Computed values

| formula | space group | system | functional | remark | effective mass of electrons [m₀] | lab value |
|---|---|---|---|---|---|---|
| Sc₂S₂Se | Immm, orthorhombic | - | r2SCAN meta-GGA | - | 0.49 | - |
| Ca₄BiTe₂Br | I4/mmm, tetragonal | - | DFT (PBEsol) | doubtful | 0.35 | - |
| kermesite (Sb2OS2) | P-1 | sheet, 2 layers | BLYP+D3 | - | 1.18 | - |
| NaAlSe₂ | C2/m, monoclinic | - | HISS | - | 0.30 | - |
| Ba₂SrCaSe₂S₂ | P2/m, monoclinic | - | r2SCAN meta-GGA | doubtful | 0.43 | - |
| ordered InSe₀.₅S₀.₅ | P6₃mc, hexagonal | freestanding sheet, 2-layer slab | r2SCAN+D3(BJ)-ATM+SOC | - | 0.21 | - |
| xenotime-type ScAsO₄ | - | - | rSCAN | - | 0.56 | - |
| Al2Se5 | C2/m | sheet, 2 layers | HSE06+D3 | - | 0.27 | - |
| CaAgAsO₄ | I4̄, tetragonal | - | DFT (PBEsol) | - | 0.49 | - |
| Li4Sr4BiSb3 | I4mm | - | DFT (PBEsol) | doubtful | 0.15 | - |
| Ag₄SiGeSe₂Te₄ | Cm, monoclinic | - | r2SCAN meta-GGA | doubtful: the gap is so narrow that the bands may be inverted | 0.10 | - |
| PbCd3SeS3 | Cm | - | r2SCAN meta-GGA | - | 0.42 | - |
| Al5As4P | I-4 | - | r2SCAN meta-GGA | doubtful | 0.32 | - |
| MgPb₃S₃Se | Cm, monoclinic | - | TASK | - | 0.28 | - |
| HgSe | Pnma | sheet, 3 layers | r2SCAN+D3(BJ) | - | 0.15 | - |
| berndtite (SnS₂) | P3̄m1, trigonal | freestanding sheet, 2-layer slab | rev-vdW-DF2 | - | 0.39 | - |
| AgC4N3 | Ima2 | - | HSE06+D3(BJ) | doubtful | 3.40 | - |
| ilmenite-type NaMnCl₃ | - | - | DFT (PBEsol) | doubtful | 4.71 | - |
| Ba₃Sr₂Nb₄O₁₅ | P3m1, trigonal | - | N12 | - | 0.92 | - |
| ordered MgBr₀.₅I₁.₅ | Pm, monoclinic | freestanding sheet, number of layers: 1 | HSE06+D3 | doubtful | 0.40 | - |
| La₂LuScO₆ | P6̄m2, hexagonal | - | DFT (PBEsol) | - | 1.01 | - |
| Li₆AsPS₂Se₆ | Cm, monoclinic | - | vdW-DF-cx | doubtful | 0.76 | - |
| CuSn₂GaO₄ | C2/m, monoclinic | - | r2SCAN meta-GGA | - | 0.84 | - |
| ZnSiP2 | C2 | - | GLLB-SC | - | 0.39 | ZnSiP2 (I-42d): electron mass 0.11 m_e (300 K, Hall effect) |
| Mg₂Hg₄S₂TeSe₃ | P1, triclinic | - | r2SCAN meta-GGA | - | 0.08 | - |
| HfSn₂S₄Se₂ | C2/m, monoclinic | freestanding sheet, number of layers: 1 | optB86b-vdW | - | 0.59 | - |
| Sr₂V₂O₇ | C2/m, monoclinic | - | r2SCAN meta-GGA | doubtful | 2.34 | - |
| Be₂SnSiSbAs₃ | P1, triclinic | - | r2SCAN meta-GGA | - | 0.28 | - |
| RuSeTe | P2₁/c, monoclinic | - | HISS+SOC | - | 0.52 | - |
| CaZnAs | C2/m, monoclinic | - | HSE12s | - | 0.39 | - |
| ordered ZrSe₀.₂₅S₁.₇₅ | R3m, rhombohedral | - | mTASK | - | 0.38 | - |
| FrRb₂Br₃ | P3̄m1, trigonal | - | DFT (PBEsol) | - | 0.35 | - |